DFT results

Q: What does DFT (PBEsol) give for a sheet of PbO (+0.5% uniaxial strain along a shortest lattice vector)?
A: The transverse strain in the plane is -0.423 %.

Q: What does PET-OMat-S (machine-learned potential) give for CoFe₃B₄ (space group Pm) (uniaxial strain ε = +1% along [001])?
A: The volume is 7.9 Å³/atom.

Task: estimate the MACE-MPA-0 (machine-learned potential) result for MnCuO₂ (space group P1̄) (under biaxial strain of +4.5% in the (001) plane).
Answer: energy relative to the unstrained cell 25.50 meV/atom and mean in-plane stress, positive in tension 7.039 GPa

Q: What does DFT (r2SCAN) give for WMoP2Cl2 (space group P-6m2)?
A: The density of states within about 0.2 eV of the Fermi level is 0.665 states/eV per atom.

Task: estimate the MACE-MPA-0 (machine-learned potential) result for HfZrPb₂O₆ (space group P4/mmm).
Answer: elastic constant C44 65.86 GPa, Poisson's ratio (Hill average) 0.293, longitudinal speed of sound in a polycrystal 5.548 km/s, transverse speed of sound in a polycrystal 3.004 km/s and elastic Debye temperature 408.1 K

Q: What does PBE+U give for Sn₃CrKO₈ (space group Cm)?
A: The formation energy is -2.16 eV/atom.

Q: What does DFT (LDA) give for CdI2-type HfSe₂?
A: The volume is 23.4 Å³/atom.

Task: estimate the DFT (LDA) result for Ti₃Zr₃Hf₂Si₈ (space group Pmm2).
Answer: density of states within about 0.4 eV of the Fermi level 0.537 states/eV per atom

Task: estimate the PET-OMat-S (machine-learned potential) result for AlGaP₂ (space group R3m).
Answer: lowest optical phonon at the zone centre (negative if imaginary) 92.42 cm⁻¹

Q: What does vdW-DF-cx give for Cu₃In₃N₂Bi₂ (space group P4mm)?
A: The density of states within about 0.2 eV of the Fermi level is 0.441 states/eV per atom.

Task: estimate the MACE-MPA-0 (machine-learned potential) result for AlGaMg₃O₆ (space group R3m).
Answer: shear modulus (Hill average) 42.24 GPa, Young's modulus (Hill average) 115.7 GPa, elastic constant C11 205.5 GPa, elastic constant C12 152.9 GPa, elastic constant C13 89.55 GPa and elastic constant C33 255.4 GPa

Task: estimate the DFT (PBEsol) result for ZrGeSi₄O₁₂ (space group C2).
Answer: mean distance from the Zr site to its 4 nearest neighbours 1.950 Å